Computed values

triclinic V5O12 (P-1, triclinic) | r2SCAN+U | ΔE_f -2.30 eV atom⁻¹
tetragonal Sn8Cu2ZrHfSb4 (I4/mmm, tetragonal) | r²SCAN | ΔE_f 0.00 eV atom⁻¹
monoclinic TiHfSr2O6 (P21/c, monoclinic) | r2SCAN+U | ΔE_f -3.59 eV atom⁻¹
triclinic La6TeI10 (P-1, triclinic) | r2SCAN+rVV10 | ΔE_f -1.64 eV atom⁻¹
B2 RuV, ISPIN = 1 | r²SCAN | ΔE_f -0.28 eV atom⁻¹
orthorhombic V3HfSr4O12 (Pnnm, orthorhombic) | r2SCAN+U | ΔE_f -3.12 eV atom⁻¹
tetragonal Nb3Ge2 (P4/mbm, tetragonal) | r²SCAN | ΔE_f -0.50 eV atom⁻¹
orthorhombic Nb29N50 (Amm2, orthorhombic) | r²SCAN | ΔE_f -0.93 eV atom⁻¹
monoclinic Na2S2O7 (C2/c, monoclinic) | r²SCAN | ΔE_f -1.73 eV atom⁻¹ [measured: Na2S2O7 (P-1): formation enthalpy -1925.1 kJ/mol (298 K)]
Fe2Pt5 (C2/c) | r²SCAN | ΔE_f -0.24 eV atom⁻¹
ScAlSe3 (C2/m) | r²SCAN | ΔE_f -1.45 eV atom⁻¹
orthorhombic AlCsSb4 (Pnma, orthorhombic) | HSE06 | ΔE_f -0.32 eV atom⁻¹
monoclinic HgCu2SiTe2Se2 (C2, monoclinic) | r2SCAN+rVV10 | ΔE_f -0.22 eV atom⁻¹
monoclinic AcB3O6 (C2/c, monoclinic) | r²SCAN | ΔE_f -2.99 eV atom⁻¹
triclinic Zn20NiSi19P40 (P1, triclinic) | r²SCAN | ΔE_f -0.37 eV atom⁻¹
tetragonal LiNa2CN2 (P4/nmm, tetragonal) | r2SCAN+rVV10 | ΔE_f -0.53 eV atom⁻¹
tetragonal MnCeGe (P4/nmm, tetragonal) | r²SCAN | ΔE_f -0.65 eV atom⁻¹
monoclinic N4H16KMgZn6In2F21 (C2, monoclinic) | r²SCAN | ΔE_f -1.85 eV atom⁻¹
orthorhombic Si2H2S3 (Pnma, orthorhombic) | HSE06+D3 | ΔE_f -0.46 eV atom⁻¹
orthorhombic Al2InAsP2 (Cmc21, orthorhombic) | r2SCAN+rVV10 | ΔE_f -0.58 eV atom⁻¹
ZrSn3O8 (P21212) | GGA-PBEsol | ΔE_f -2.14 eV atom⁻¹
orthorhombic ZrHf2CN2 (Immm, orthorhombic) | r²SCAN | ΔE_f -1.68 eV atom⁻¹
tetragonal HfThCu7Ba16Te7O48 (P4/mmm, tetragonal) | r2SCAN+U | ΔE_f -2.29 eV atom⁻¹
orthorhombic Ra2GeO4 (Pbam, orthorhombic) | r²SCAN | ΔE_f -2.60 eV atom⁻¹